{"compound": "ordered Ga0.2Al0.8N", "space_group": "R3m", "method": "PET-OMat-S (machine-learned potential)", "C44 [GPa]": 104.2, "Poisson's ratio (Hill)": 0.234, "H_V (empirical estimate) [GPa]": 18.21, "polycrystalline longitudinal sound velocity [km s⁻¹]": 9.579, "shear sound speed (polycrystalline) [km s⁻¹]": 5.647, "Debye temperature from elastic constants [K]": 840.9}
{"compound": "WTaMo4", "space_group": "Cmmm", "method": "PET-MAD-S 1.6 (machine-learned potential)", "lowest zone-center optical phonon frequency (negative if imaginary) [1/cm]": 120.6}
{"compound": "BaAg2SiS4", "space_group": "I222", "method": "PET-MAD-S 1.6+D3(BJ) (machine-learned potential)", "volume per atom [Å3/atom]": 22.5}
{"compound": "Ga4TeSe2S", "space_group": "Pm", "method": "MACE-MPA-0+D3(BJ) (machine-learned potential)", "lowest zone-center optical phonon frequency (negative if imaginary) [1/cm]": 55.04}
{"compound": "MoCo2B2", "space_group": "I4/mmm", "system": "on the lattice of NbCo2B2", "method": "WC", "theoretical band-gap energy [eV]": 0.00}
{"compound": "MgIn3", "space_group": "Fmmm", "method": "r²SCAN+rVV10+SOC", "density of states within about 0.4 eV of the Fermi energy [states/eV per atom]": 0.378}
{"compound": "CsAgHgSe2", "space_group": "I-4m2", "method": "PET-OMat-S+D3(BJ) (machine-learned potential)", "bulk elastic modulus [GPa]": 27}
{"compound": "Na3In2GaO6", "space_group": "P-31m", "system": "-1% uniaxial strain along [0001]", "method": "PBEsol", "volume per atom [Å3/atom]": 11.9}
{"compound": "CaCd2ZnSe4", "space_group": "R3m", "system": "at 2 GPa", "method": "GW (G0W0 from r²SCAN)", "theoretical lowest direct band-gap energy E_dir [eV]": 2.010}
{"compound": "Ti2ZnN", "space_group": "R-3m", "method": "optB88-vdW", "ΔH_f [eV/atom]": -1.15}
{"compound": "Ge7C", "space_group": "Amm2", "system": "+1.6% biaxial strain in the (001) plane", "method": "LDA", "density of states within about 0.2 eV of the Fermi energy [states/eV per atom]": 0.107, "ΔE vs. the undeformed cell [meV/atom]": 4.619, "direction-averaged in-plane stress σ_ip (positive for tension) [GPa]": 2.319}
{"compound": "CdCuTeF", "space_group": "P4/nmm", "method": "HSE06", "density of states within about 0.2 eV of the Fermi energy [states/eV per atom]": 0.089, "C11 [GPa]": 113.0, "C12 [GPa]": 46.79, "C13 [GPa]": 46.22, "C33 [GPa]": 90.17, "C44 [GPa]": -13.09}
{"compound": "Cs3RbTe2", "space_group": "P-4m2", "system": "+1.5% biaxial strain in the (001) plane, other dimensions held", "method": "vdW-DF3-opt1", "remark": "without LO-TO splitting", "top zone-centre optical mode [1/cm]": 80}
{"compound": "SrGaP", "space_group": "P3m1", "method": "PBEsol", "remark": "without LO-TO splitting", "top zone-centre optical mode [1/cm]": 259}
{"compound": "ordered BaS0.25Se0.75", "space_group": "P4/mmm", "method": "LDA", "ΔH_f [eV/atom]": -2.10}
{"compound": "In3Al4SbAs6", "space_group": "Cm", "method": "r2SCAN", "reciprocal of the direction-averaged inverse hole effective mass [m_0]": 0.319, "frequency of the highest optical mode at Γ in the computed cell [1/cm]": 357.8}
{"compound": "MgSnCl6", "space_group": "R-3", "method": "r2SCAN", "remark": "without LO-TO splitting", "top zone-centre optical mode [1/cm]": 312}
{"compound": "SnGe2C5", "space_group": "R3m", "method": "r2SCAN", "ΔH_f [eV/atom]": 1.00}
{"compound": "FrYTe2", "space_group": "P63/mmc", "method": "mBEEF", "volume per atom [Å3/atom]": 41.5}
{"compound": "AlB4N5", "space_group": "I-4", "system": "at 2 GPa", "method": "PBEsol", "volume per atom [Å3/atom]": 6.6}
{"compound": "ordered Mo0.25W0.75", "space_group": "P2/m", "system": "on the lattice of TiW3", "method": "PBEsol", "density of states within about 0.2 eV of the Fermi energy [states/eV per atom]": 0.488, "average Fermi velocity [10⁵ m/s]": 7.465, "direction-averaged Drude plasma frequency [eV]": 7.841, "direction-averaged resistivity scaling figure of merit (ρ_0λ) [10⁻¹⁶ Ω m²]": 7.494}
{"compound": "Nb5Ru", "space_group": "Cmmm", "method": "PET-OMat-S (machine-learned potential)", "lowest zone-center optical phonon frequency (negative if imaginary) [1/cm]": 115.6}
{"compound": "Sn7Pb", "space_group": "P-43m", "method": "revTPSS", "density of states within about 0.4 eV of the Fermi energy [states/eV per atom]": 0.113, "ΔH_mix from the Fd-3m end members Sn and Pb [meV/atom]": 15.00}
{"compound": "MgCd4Se3Te2", "space_group": "R3m", "method": "PET-MAD-S 1.6 (machine-learned potential)", "bulk elastic modulus [GPa]": 43}